Calculated properties

ordered Cs0.75K0.25F (Cmmm) | HSE | computed smallest valence-to-conduction band separation at the same k-point 7.27 eV | computed energy gap including spin-orbit interaction 7.10 eV
AlGaScY (F-43m) | r²SCAN | enthalpy of formation -0.5 eV/atom
LaCuMgFeO6 (Pc) | r2SCAN+U | distance between the nearest copper and oxygen atoms 1.82 Å | distance between the nearest iron and oxygen atoms 1.82 Å | distance between the nearest magnesium and oxygen atoms 2.07 Å | distance between the nearest lanthanum and oxygen atoms 2.33 Å
Rh6Mg5Y (Cmmm) | r²SCAN | electron occupation of the 4d subshell per yttrium atom 2.3 | band center ε_4d − E_F of occupied Y states -2.48 eV | electron occupation of the 4d subshell per rhodium atom 8.8 | band center ε_4d − E_F of occupied Rh states -1.85 eV
Sr2IO6 (P4/mnc) | r²SCAN | absolute value of eQV_zz/h at the iodine nucleus 54.6 MHz | highest I NQR frequency 16.4 MHz
InNi2Ba (Pmma) | r²SCAN | electronic density of states at the Fermi level N(E_F) 0.77 per eV per atom
Mo5V6Si (Immm) | r²SCAN | distance between the nearest vanadium and molybdenum atoms 2.58 Å | distance between the nearest vanadium and silicon atoms 2.65 Å
InNiSr3O6 (C2/c) | r2SCAN+U | electron occupation of the 3d subshell per nickel atom 8.1 | nickel 3d band centre (filled states only, valence band top at zero) -3.47 eV | electron occupation of the 5s subshell per indium atom 0.6 | indium 5s band centre (filled states only, valence band top at zero) -5.21 eV | electron occupation of the 5p subshell per indium atom 0.7 | indium 5p band centre (filled states only, valence band top at zero) -3.18 eV
Au2Rb2P2S6 (C2/m) | r2SCAN+rVV10 | mean Bader effective charge Q_B of Rb 0.84 e | mean Bader effective charge Q_B of Au 0.11 e | mean Bader effective charge Q_B of P 1.29 e | mean Bader effective charge Q_B of S -0.75 e
Sc4AsS3 (Cmmm) | r²SCAN (remark: metallic, and in good metals electrons carry most of the heat) | bulk-to-shear modulus ratio 1.63 | longitudinal sound velocity 6.80 km/s | shear sound velocity 3.95 km/s | Debye sound velocity v_D 4.38 km/s | Debye characteristic temperature 494 K | theoretical minimum κ_L 1.2 W m-1 K-1
pyroxene MnNaGe2O6 | r2SCAN+U | electron effective mass m_n* (density of states) 1.6 m₀ | electron effective density of states (Nc) at 300 K 5.2e+19 cm⁻³ | energy offset of the next same-spin conduction band 0.02 eV | opposite-spin CB edge relative to the overall CB minimum 1.87 eV | hole effective mass 4.0 m₀ | m_dh* 3.8 m₀
CoSr2N (P4/mmm) | r2SCAN+rVV10 | enthalpy of formation -0.4 eV/atom
VScLiCl6 (P-31c) | HSE | largest absolute integrated magnetization in any V atomic sphere 2.49 Bohr magnetons
TiCrCo (Imma) | r²SCAN | electronic density of states at the Fermi level N(E_F) 0.80 per eV per atom
Sc2RuAl (P4/mmm) | r²SCAN | N_3d(E_F) of Sc in states/(eV·Sc atom) 0.38 | N_4d(E_F) of Ru in states/(eV·Ru atom) 0.19 | N_3p(E_F) of Al in states/(eV·Al atom) 0.31
La4Sb2AsS (P2/m) | r2SCAN+rVV10 | electronic density of states at the Fermi level N(E_F) 0.29 per eV per atom